Calculated properties

With HSE06, we obtain for Ca on Al's site next to a vacancy of O in α-Al2O3 (R-3c) (charge +2, spin 1/2, about C1 symmetry, nucleus: O with 4 Al at 1.87 to 2.01 Å, 2.52 Å from the atom with the most spin) a smallest-magnitude principal value of the ¹⁷O hyperfine tensor of 3.72 MHz, a ¹⁷O principal hyperfine coupling constant (middle by magnitude) of 3.79 MHz, a principal component of A(¹⁷O) with the largest absolute value of -50.2 MHz and a core-polarisation term of the isotropic ¹⁷O HFCC of 14.8 MHz.
With HSE06, we obtain for Pd_Zn in ZnO (charge 0, spin 1, about Cs symmetry, nucleus: O with 3 Zn at 1.93 to 1.97 Å and 1 Pd at 2.13 Å, 2.13 Å from the atom with the most spin, mean of 2 alike) a smallest-magnitude principal value of the ¹⁷O hyperfine tensor of -3.10 MHz, a ¹⁷O principal hyperfine coupling constant (middle by magnitude) of -7.97 MHz, a principal component of A(¹⁷O) with the largest absolute value of -25.1 MHz and a core-polarisation term of the isotropic ¹⁷O HFCC of 6.90 MHz.
With HSE06, we obtain for Co_Ti in anatase TiO₂ (I4₁/amd) (charge +2, spin 3/2, about C1 symmetry, nucleus: O with 3 Ti at 1.91 to 2.00 Å, 4.21 Å from the atom with the most spin, mean of 2 alike) (remark: a lower, rearranged state exists) a smallest-magnitude principal value of the ¹⁷O hyperfine tensor of -0.48 MHz, a ¹⁷O principal hyperfine coupling constant (middle by magnitude) of -0.52 MHz, a principal component of A(¹⁷O) with the largest absolute value of -6.01 MHz and a core-polarisation term of the isotropic ¹⁷O HFCC of 1.43 MHz.
Calculations on the Nb_Zr–La_Zr pair in monoclinic ZrO₂ (P2₁/c) (charge +1, spin 1/2, about C1 symmetry, nucleus: O with 2 Zr at 2.06 to 2.11 Å, 1 O at 2.10 Å and 1 La at 2.36 Å, 2.1 Å from the atom with the most spin) with HSE06 (remark: a lower, rearranged state exists) yield a smallest-magnitude principal value of the ¹⁷O hyperfine tensor of 17.5 MHz, a ¹⁷O principal hyperfine coupling constant (middle by magnitude) of 18.9 MHz, a principal component of A(¹⁷O) with the largest absolute value of -214 MHz and a core-polarisation term of the isotropic ¹⁷O HFCC of 66.8 MHz.
Calculations on the Ta_Hf–N_O pair in HfZrO₄ (Pc) (polar orthorhombic phase, Hf and Zr in alternate (001) planes, charge +1, spin 1/2, on the O site with 2 Hf and 1 Zr at a mean 2.11 Å, about C1 symmetry, nucleus: O with 1 Ta at 2.15 Å, 2 Zr at 2.17 to 2.31 Å, 1 Hf at 2.18 Å and 1 O at 2.46 Å, 2.63 Å from the atom with the most spin) with HSE06 (remark: this charge is never the stable one) yield a smallest-magnitude principal value of the ¹⁷O hyperfine tensor of -11.4 MHz, a ¹⁷O principal hyperfine coupling constant (middle by magnitude) of -11.6 MHz, a principal component of A(¹⁷O) with the largest absolute value of -34.1 MHz and a core-polarisation term of the isotropic ¹⁷O HFCC of 5.91 MHz.
With HSE06, we obtain for Tc on Mg's site in MgO (Fm-3m) (charge +2, spin 3/2, about Oh symmetry, nucleus: O with 1 Tc at 2.02 Å and 5 Mg at 2.15 to 2.24 Å, 2.02 Å from the atom with the most spin, mean of 6 alike) a smallest-magnitude principal value of the ¹⁷O hyperfine tensor of 4.52 MHz, a ¹⁷O principal hyperfine coupling constant (middle by magnitude) of -4.73 MHz, a principal component of A(¹⁷O) with the largest absolute value of -4.73 MHz and a core-polarisation term of the isotropic ¹⁷O HFCC of 3.38 MHz.
Calculations on In on Hf's site next to Zr on Hf's site in monoclinic HfO2 (P21/c) (charge +1, spin 1, about C1 symmetry, nucleus: O with 1 Zr at 2.15 Å, 1 In at 2.20 Å and 1 Hf at 2.28 Å, with the most spin) with HSE06 yield a smallest-magnitude principal value of the ¹⁷O hyperfine tensor of 36.3 MHz, a ¹⁷O principal hyperfine coupling constant (middle by magnitude) of 39.5 MHz, a principal component of A(¹⁷O) with the largest absolute value of -146 MHz and a core-polarisation term of the isotropic ¹⁷O HFCC of 53.3 MHz.
With HSE06, we obtain for the V_O–V_O pair in zircon (ZrSiO₄) (charge +1, spin 1/2, about C2v symmetry, nucleus: O with 1 Si at 1.65 Å and 2 Zr at 2.12 to 2.25 Å, 3.85 Å from the atom with the most spin, mean of 2 alike) a smallest-magnitude principal value of the ¹⁷O hyperfine tensor of 0.31 MHz, a ¹⁷O principal hyperfine coupling constant (middle by magnitude) of 0.84 MHz, a principal component of A(¹⁷O) with the largest absolute value of -3.62 MHz and a core-polarisation term of the isotropic ¹⁷O HFCC of 0.18 MHz.
With HSE06, we obtain for Sn_Y in C-type Y₂O₃ (charge -2, spin 1/2, on the Y site with 6 O at a mean 2.28 Å, about C3 symmetry, nucleus: O with 3 Y at 2.18 to 2.29 Å and 1 Sn at 2.39 Å, 2.39 Å from the atom with the most spin, mean of 3 alike) (remark: this charge is never the stable one) a smallest-magnitude principal value of the ¹⁷O hyperfine tensor of 3.22 MHz, a ¹⁷O principal hyperfine coupling constant (middle by magnitude) of 4.04 MHz, a principal component of A(¹⁷O) with the largest absolute value of -6.93 MHz and a core-polarisation term of the isotropic ¹⁷O HFCC of 2.22 MHz.
Calculations on Ni_Hf in hafnon (HfSiO₄) (charge 0, spin 1, about C1 symmetry, nucleus: O with 1 Si at 1.61 Å, 1 Ni at 2.05 Å and 1 Hf at 2.21 Å, 2.05 Å from the atom with the most spin) with HSE06 yield a smallest-magnitude principal value of the ¹⁷O hyperfine tensor of -20.7 MHz, a ¹⁷O principal hyperfine coupling constant (middle by magnitude) of -20.7 MHz, a principal component of A(¹⁷O) with the largest absolute value of -31.4 MHz and a core-polarisation term of the isotropic ¹⁷O HFCC of 1.83 MHz.
Calculations on C on O's site next to Si on Ga's site in β-Ga2O3 (C2/m) (charge 0, spin 1/2, on the Ga site with 4 O at a mean 1.84 Å and the O site with 3 Ga at a mean 1.87 Å, about C1 symmetry, nucleus: O with 3 Ga at 1.85 to 1.93 Å, 2.76 Å from the atom with the most spin) with HSE06 yield a smallest-magnitude principal value of the ¹⁷O hyperfine tensor of -20.1 MHz, a ¹⁷O principal hyperfine coupling constant (middle by magnitude) of -20.2 MHz, a principal component of A(¹⁷O) with the largest absolute value of -40.9 MHz and a core-polarisation term of the isotropic ¹⁷O HFCC of 5.36 MHz.
With HSE06, we obtain for the Zr_Si–B_Si pair in α-quartz SiO₂ (charge 0, spin 1/2, about C1 symmetry, nucleus: O with 1 B at 1.48 Å and 1 Zr at 2.06 Å, with the most spin) a smallest-magnitude principal value of the ¹⁷O hyperfine tensor of 41.0 MHz, a ¹⁷O principal hyperfine coupling constant (middle by magnitude) of 41.9 MHz, a principal component of A(¹⁷O) with the largest absolute value of -243 MHz and a core-polarisation term of the isotropic ¹⁷O HFCC of 80.4 MHz.